First-principles data

## Y2Mg (space group Cmcm, No. 63), (001) facet, slab thickness = 10.8 Å
SG4 results
density of states within about 0.2 eV of the Fermi level: 1.517 states/eV per atom

## Cd2HgSeTe2 (space group P3m1), Sb substituting for Se (site 1 of 2), 1 in 6
HSE06 results
calculated widest gap near the Fermi level: 0.687 eV
calculated gap between filled and empty levels: 0.000 eV

## Hg2PoTe (space group P4/mmm, No. 123), As_Po defect, 1 of 8 replaced
PBEsol results
substitution energy: 0.6 eV

## PtHf2Se4Te2 (space group Cm, No. 8), 2D slab, 1 ML
r2SCAN+D3(BJ) results
calculated smallest direct gap: 0.551 eV

## Ga2AlAs3 (space group R3), neutral As vacancy (site 2 of 4), 48-atom cell, from the pure elements
HSE06 results
remark: doubtful: it includes the strain energy of another functional's geometry
formation energy: 4.2 eV

## SbVO4 (space group P21/c, No. 14), (001) facet, slab thickness = 7.7 Å
PBEsol results
remark: not the ground state
work function: 5.0 eV

## Sn3Ti2S6Se4 (space group C2/m, No. 12)
HSE06+D3(BJ) results
density of states within about 0.4 eV of the Fermi level: 0.100 states/eV per atom

## ZnAuPd3 (space group C2/c, No. 15), (001) facet, slab thickness = 6.8 Å
PBEsol results
surface energy: 1.4 J/m2

## BiZr6Sb2O6 (space group Fmmm, No. 69)
PBEsol results
remark: doubtful: it relaxed to a cell whose proportions differ from the given one's by over 8%
volume: 16 Å³/atom

## AuAsO4 (space group C2/c, No. 15)
PBEsol results
remark: doubtful: it relaxed to a cell whose proportions differ from the given one's by over 8%
formation energy: -0.8 eV/atom

## Mo2TaS6 (space group Cm, No. 8)
rev-vdW-DF2 results
formation energy: -1.1 eV/atom

## Zn8Pt2Mn (space group Immm, No. 71)
r2SCAN+rVV10 results
remark: not the ground state
volume: 14 Å³/atom

## Ag6TeO6 (space group R-3, No. 148), (11-20) facet, slab thickness = 10.3 Å
HSE03 results
calculated band gap: 1.1 eV

## Cu3Au-type Cu3Pt, Sc_Pt defect, 1 of 8 replaced
PBEsol results
density of states within about 0.4 eV of the Fermi level: 0.405 states/eV per atom

## GaMg8 (space group I4/mmm, No. 139)
HSE06 results
density of states within about 0.4 eV of the Fermi level: 0.340 states/eV per atom

## NiTeO4 (space group P-1)
r2SCANh results
calculated widest gap near the Fermi level: 1.985 eV
calculated gap between filled and empty levels: 1.985 eV
largest spin moment on one atom: 1.718 μB

## Tl2MgSiTe4 (space group I-42m, No. 121)
PBEsol results
lattice constant a: 8.343 Å
lattice constant c: 6.922 Å

## SnSc3N2 (space group P63/mmc, No. 194)
SG4 results
density of states within about 0.4 eV of the Fermi level: 0.260 states/eV per atom

## Pd2LaBaP2 (space group C2/m, No. 12)
MS-B86bl results
density of states within about 0.4 eV of the Fermi level: 0.284 states/eV per atom

## Al3PtW2 (space group R-3m, No. 166)
revTPSS results
calculated band gap: 0.0 eV

## Hg2ZnCo3Zr3 (space group Amm2, No. 38)
PBEsol results
bulk modulus: 146 GPa

## Pd3Cu3Ag4 (space group Cmmm, No. 65)
r²SCAN results
remark: doubtful: the cell and its end members may not have kept one structure
energy of mixing from Ag2Cu3 and Ag2Pd3 in the I4/mmm structure: -52.39 meV/atom

## Rh2BaF12 (space group P-1, No. 2), 2D slab, 1 ML
r²SCAN results
electron affinity: 8.6 eV

## Co2BaN2, (101)-oriented slab, slab thickness of about 8 Å, indexed in the ordered cell, Co atoms nearest the surface replaced with Zn
WC results
net magnetic moment: 0.0 μB/atom

## B3 BeS, Si_Be defect, 1 of 27 replaced
PBEsol results
substitution energy: 4.7 eV

## In3Sc2YN6 (space group Cm, No. 8), V_N[0] defect (next to 3 In, 2 Sc and 1 Y), 24-atom supercell, elemental reference states
TPSS results
remark: doubtful: it includes the strain energy of another functional's geometry
formation energy: 2.4 eV

## Pd7Fe (space group Fm-3m, No. 225), Fe_Pd[0] defect (next to 12 Pd), 32-site supercell
r²SCAN results
density of states within about 0.4 eV of the Fermi level: 0.892 states/eV per atom
spin polarisation near the Fermi level: -45.17 %
net spin moment of the cell: 26.6 μB
largest spin moment on one atom: 3.630 μB

## Al (space group R-3m, No. 166), (0001) facet, slab thickness = 14.0 Å
r²SCAN results
remark: doubtful
density of states within about 0.2 eV of the Fermi level: 0.394 states/eV per atom

## SnCuZr (space group P63mc, No. 186), (11-20) facet, slab thickness = 6.6 Å
r²SCAN results
surface energy: 1.5 J/m2

## KRbSn2SO2 (space group C2/m)
MACE-MPA-0 (machine-learned potential) results
volume: 27 Å³/atom

## MgCdIn4O8 (space group R3m), neutral In vacancy (4-fold site), 28-atom cell
r²SCAN results
net spin moment of the cell: 3 μB
largest spin moment on one atom: 0.577 μB

## In7As5Sb2 (space group Cm, No. 8), F_i[0] defect, 42-atom supercell, elemental reference states
PBEsol results
formation energy: -2.4 eV